Q: What does r2SCAN ΔSCF on r2SCAN+rVV10 geometries give for a Hf atom (in C3H9HfNO; bonded to N and O, and to 3 O of the surface) of the adsorbed product of the step (O)2Hf(NEtMe)2* + H2O → (O)2Hf(NEtMe)(OH)* + HNEtMe (earlier: Hf(NEtMe)4 binds at O-H and loses NEtMe as HNEtMe, then the grafted group loses NEtMe as HNEtMe to another O-H) on hydroxylated monoclinic HfO2(-111), with 2.3 terminal OH and 2.3 bridging OH per nm² (coverage 0.76 per nm²) (remark: not checked against measurements; the product may have lower forms; less sure for a transition metal in a compound)?
A: The core-level Hf 4f7/2 binding-energy shift (relative to Hf bonded to 4 N in gaseous Hf(NEtMe)4) is 0.68 eV, the initial-state part of the Hf 4f7/2 shift (relative to Hf bonded to 4 N in gaseous Hf(NEtMe)4) is 1.31 eV and the final-state (screening) part of the Hf 4f7/2 shift (relative to Hf bonded to 4 N in gaseous Hf(NEtMe)4) is -0.63 eV.